Simulation summary

* amorphous InGaZnO4 of low density (4.75 g/cm³), O atom (bonded to 1 In and 2 Zn; 3.42 Å from the defect) at interstitial H (charge +1; as a hydroxyl; nearest metals Zn at 2.4 Å, In at 2.5 Å, Zn at 2.6 Å, Ga at 3.3 Å and Ga at 3.7 Å): LAK on r2SCAN geometries (remark: such values missed their lab check; a learned potential made the glass) ¹⁷O quadrupole coupling C_Q (eQV_zz/h) 5.14 MHz
* amorphous indium gallium zinc oxide with an atomic ratio of In:Ga:Zn = 2:1:1, O atom (bonded to 1 Ga and 3 Zn; 3.37 Å from the defect) at an O vacancy holding two H (charge +2; as one H on metal and a hydroxyl; the missing O was bonded to 1 In, 1 Ga and 2 Zn; nearest metals In at 1.8 Å, Zn at 2.0 Å, Zn at 2.2 Å, Ga at 2.4 Å and Zn at 3.6 Å): LAK on r2SCAN geometries (remark: such values missed their lab check; a learned potential made the glass) ¹⁷O quadrupole coupling C_Q (eQV_zz/h) -2.26 MHz
* a-In-Ga-O (cation ratio In:Ga = 1:1), O atom (bonded to 1 In and 2 Ga; 3.90 Å from the defect) at an O vacancy (charge 0; the missing O was bonded to 2 In and 1 Ga; nearest metals In at 1.8 Å, In at 2.3 Å, Ga at 3.0 Å, Ga at 3.1 Å and Ga at 3.3 Å): LAK on r2SCAN geometries (remark: such values missed their lab check; a learned potential made the glass) ¹⁷O quadrupole coupling C_Q (eQV_zz/h) -3.53 MHz
* amorphous indium gallium zinc oxide with an atomic ratio of In:Ga:Zn = 2:3:1, O atom (bonded to 2 In and 1 Ga; 2.24 Å from the defect) at an O vacancy holding one H (charge +1; as H on metal; the missing O was bonded to 2 In, 1 Ga and 1 Zn; nearest metals Ga at 1.8 Å, In at 2.1 Å, Zn at 2.5 Å, In at 2.5 Å and In at 3.6 Å): LAK on r2SCAN geometries (remark: such values missed their lab check; a learned potential made the glass) ¹⁷O quadrupole coupling C_Q (eQV_zz/h) 5.20 MHz
* amorphous indium gallium zinc oxide with an atomic ratio of In:Ga:Zn = 1:3:2, O atom (bonded to 2 Ga and 1 Zn; 3.01 Å from the defect) at an O vacancy holding two H (charge +2; as one H on metal and a hydroxyl; the missing O was bonded to 2 In, 1 Ga and 1 Zn; nearest metals Ga at 1.7 Å, In at 2.2 Å, Zn at 2.6 Å, In at 2.7 Å and Ga at 3.7 Å): HSE06 on r2SCAN geometries (remark: such values missed their lab check; a learned potential made the glass; the sign means little, as η is near 1) ¹⁷O quadrupole coupling C_Q (eQV_zz/h) 5.16 MHz
* amorphous indium gallium zinc oxide with an atomic ratio of In:Ga:Zn = 4:2:3, O atom (bonded to 1 In and 2 Ga; 2.91 Å from the defect) at an O vacancy (charge +2; the missing O was bonded to 2 In and 2 Zn; nearest metals Zn at 2.3 Å, In at 2.5 Å, Zn at 2.6 Å, In at 3.1 Å and In at 3.3 Å): LAK on r2SCAN geometries (remark: such values missed their lab check; a learned potential made the glass) ¹⁷O quadrupole coupling C_Q (eQV_zz/h) 6.30 MHz
* amorphous indium gallium zinc oxide with an atomic ratio of In:Ga:Zn = 10:1:1, O atom (bonded to 3 In; 3.19 Å from the defect) at interstitial H (charge +1; as a hydroxyl; nearest metals In at 2.6 Å, In at 2.6 Å, In at 3.0 Å, In at 3.1 Å and In at 3.2 Å): HSE06 on r2SCAN geometries (remark: such values missed their lab check; a learned potential made the glass; includes a lasting rearrangement of the glass) ¹⁷O quadrupole coupling C_Q (eQV_zz/h) -4.38 MHz
* amorphous indium gallium zinc oxide with an atomic ratio of In:Ga:Zn = 1:3:6, O atom (bonded to 1 In and 3 Zn at 1.91 to 2.22 Å), quenched, defect-free, sample ID 1: LAK on r2SCAN geometries (remark: such values missed their lab check; a learned potential made the glass) ¹⁷O quadrupole coupling C_Q (eQV_zz/h) -3.38 MHz
* amorphous indium gallium zinc oxide with an atomic ratio of In:Ga:Zn = 3:1:2, O atom (bonded to 4 In; 3.24 Å from the defect) at interstitial H (charge +1; as a hydroxyl; nearest metals In at 2.6 Å, In at 2.6 Å, In at 2.7 Å, In at 3.1 Å and In at 3.3 Å): LAK on r2SCAN geometries (remark: such values missed their lab check; a learned potential made the glass) ¹⁷O quadrupole coupling C_Q (eQV_zz/h) 1.62 MHz
* amorphous Ga2O3, O atom (bonded to 3 Ga; 3.67 Å from the defect) at an O vacancy holding one H (charge -1; as H on metal; the missing O was bonded to 3 Ga; nearest metals Ga at 1.8 Å, Ga at 1.9 Å, Ga at 2.4 Å, Ga at 3.3 Å and Ga at 3.6 Å): LAK on r2SCAN geometries (remark: such values missed their lab check; a learned potential made the glass; metals trap two of the electrons, and in HSE06 such forms are almost never as stable as charge +1) ¹⁷O quadrupole coupling C_Q (eQV_zz/h) 3.82 MHz
* amorphous In-Ga-Zn oxide (In:Ga:Zn = 4:1:1), O atom (neighbours In at 2.05 Å (which has 5 O), In at 2.07 Å (5 O), In at 2.14 Å (4 O); 2.44 Å from the defect) at an O vacancy (charge 0; the missing O was bonded to 4 In; nearest metals In at 1.6 Å, In at 2.0 Å, In at 2.2 Å, In at 2.6 Å and Ga at 3.7 Å): HSE06 on r2SCAN geometries (remark: such values missed their lab check; a learned potential made the glass; it may ionize in a larger cell) ¹⁷O quadrupole coupling C_Q (eQV_zz/h) 5.14 MHz, quadrupole asymmetry parameter η 0.39
* amorphous In-Zn oxide (In:Zn = 1:3), O atom (neighbours Zn at 1.84 Å (which has 3 O), Zn at 2.01 Å (4 O), Zn at 2.08 Å (4 O), Zn at 2.35 Å (5 O); 3.54 Å from the defect) at an O vacancy (charge +2; the missing O was bonded to 1 In and 3 Zn; nearest metals In at 2.1 Å, Zn at 2.3 Å, Zn at 2.7 Å, Zn at 3.1 Å and Zn at 3.2 Å): r2SCAN (remark: such values missed their lab check; a learned potential made the glass) ¹⁷O quadrupole coupling C_Q (eQV_zz/h) 3.38 MHz, quadrupole asymmetry parameter η 0.32